Computed values

r2SCAN ΔSCF on r2SCAN+rVV10 geometries gives a surface O atom (bonded to H and 3 Hf; donating an H bond to O; 1.5 Å below the adsorbate-free surface's top heavy atom) beside reacted acetylacetone (enol) (split into C5H7O2 (on Hf) and H (on O)) on hydroxylated monoclinic HfO2(-111), with 2.3 terminal OH, 2.3 bridging OH and 2.3 H2O per nm² (coverage 0.76 per nm²) (remark: its lab check passed, but had no case like this; other products may be lower) a core-level O 1s binding energy (from the vacuum level of the adsorbate-free surface, calibrated to one measured line) of 536.37 eV, a core-level O 1s binding-energy shift (relative to the substrate's own line) of 1.63 eV, an initial-state part of the O 1s shift (relative to the substrate's own line) of 0.89 eV and a final-state (screening) part of the O 1s shift (relative to the substrate's own line) of 0.74 eV.